Calculated properties

r2SCAN predicts that CsVCl6 [No. 216] has a unit-cell parameter a of 10.18 Å.
SevenNet-l3i5 (machine-learned potential) gives CsClF6(11-20) [No. 148] (d_slab = 3.9 Å) a γ_surf of 0.04 J m-2.
r2SCAN+rVV10 gives a Ga-on-Si substitution (GaSi) (site 2 of 5) in GeSi5 [No. 187] (substituted fraction x = 1/40) (remark: doubtful: it includes the strain energy of another functional's geometry) a substitutional energy of 0.31 eV.
r2SCAN+rVV10 predicts that a neutral Pt vacancy in SnPtS4 [P3m1] (24-atom cell) has a calculated largest eigenvalue gap in the neighborhood of the Fermi level of 0.496 eV and a calculated energy gap between occupied and unoccupied states of 0.496 eV.
r2SCAN predicts that a Cu-on-Si substitution (CuSi) in ZnSiO3 ilmenite (substituted fraction x = 1/8) has a net μ_spin per cell of 1 Bohr magnetons and a maximum atom-resolved spin moment of 0.595 Bohr magnetons.
r2SCAN+rVV10 predicts that neutral interstitial Li (Li(i)) in Sc2GeSe4 [No. 160] (vs. pure elements, 28 atoms/cell) has a defect formation enthalpy ΔHf of -1.68 eV.
GAM gives a neutral Ca-site vacancy (VCa) in ordered Ba0.5Ca0.5TaO3 [No. 123] (supercell size: 40 atoms) an average DOS within approximately ±0.4 eV of the Fermi level of 0.237 states/eV per atom.
BEEF-vdW gives Sc3RhNi2Sn3 [No. 189] an average DOS within approximately ±0.2 eV of the Fermi level of 0.427 states/eV per atom.
PET-MAD-S 1.6+D3(BJ) (machine-learned potential) predicts that InSiS3 [No. 162] has an incompressibility of 37 GPa.
PBEsol predicts that Ga8Sn [No. 139] has a formation energy per atom of 0.00 eV per atom.
LDA predicts that ordered BeSn0.5Ge0.5P2(100) [No. 82] (d_slab = 7.9 Å) (remark: doubtful: it includes the strain energy of another functional's geometry) has a γ_surf of 1.26 J m-2.
PBEsol gives ordered Y2CoIn0.5Ga1.5 [No. 8] a mean atomic volume of 20.4 Å^3/atom.